Simulation summary

[DFT (PBEsol)] MnNbGaC (P-6m2, no. 187): lowest ω_opt(Γ) (< 0 if imaginary) = 85.56 cm-1
[DFT (PBEsol)] Mn2Ni3 (R-3m, no. 166), (10-10) in-plane biaxial strain of -3.6%, no out-of-plane cell relaxation (remark: doubtful: the reference from which the result counts may be unsound): strain energy Es = 51.32 meV atom⁻¹
[MS-PBEl] Lu4SnSiS2 (I-4m2, no. 119): electronic density of states near the Fermi level (within about 0.2 eV) = 0.189 states/eV per atom
[DFT (PBEsol)] PbCN2 (P63/mmc): calculated smallest direct gap = 2.032 eV
[HSE12s] HfRh5 (Cmmm, no. 65), -1% equibiaxial strain in (001): calculated E_gap = 0.00 eV
[r2SCAN meta-GGA] TiRh4ZnCdAl (P4mm, no. 99), +3% [001] uniaxial strain: V/N = 14.4 Å³ per atom
[r2SCAN meta-GGA] Au3Ga3Se4Te2, two-dimensional crystal (remark: doubtful): workfunction = 5.40 eV
[DD-r2SCANH] LaSeCl (Pmmn, no. 59), in the unit cell of YSeCl: calculated E_gap = 3.21 eV
[DFT-LDA] NbSe2 (niobium(IV) selenide) (P6_3/mmc, no. 194), -3% equibiaxial strain in (0001): electronic density of states near the Fermi level (within about 0.4 eV) = 0.591 states/eV per atom
[r2SCAN meta-GGA] Ti10B5CSi4 (Pm, no. 6): lattice parameter along the a axis = 5.462 Å, length of lattice vector b = 3.132 Å, unit-cell parameter c = 15.64 Å, density = 4.106 g cm⁻³, nearest-neighbor distance averaged over all atoms = 2.275 Å, cell angle beta (conventional cell) = 96.76 °
[HSE12s] FeCo3Si2 (C2/m), at 7.5 GPa: calculated E_gap = 0.00 eV
[HSE06 hybrid DFT] Cd6InSb (I4/mmm, no. 139): V/N = 24.3 Å³ per atom
[DFT-LDA] RhRu7 (P-6m2, no. 187), at a pressure of 10 GPa: calculated E_gap = 0.00 eV
[DFT (PBEsol)] Ti5WMn4 (P4/mmm, no. 123), at a pressure of 8 GPa: electronic density of states near the Fermi level (within about 0.2 eV) = 1.086 states/eV per atom
[HSE06 hybrid DFT] Pd6AuCu2Sn3 (Pmmm, no. 47), -1.5% equibiaxial strain in (010): electronic density of states near the Fermi level (within about 0.4 eV) = 0.370 states/eV per atom, strain energy Es = 3.126 meV atom⁻¹, ⟨σ∥⟩ (tension positive) = -1.980 GPa
[HSE06 hybrid DFT] Ag3InP2O8 (C2/m, no. 12), +3% equibiaxial strain in (001): me* = 0.41 mₑ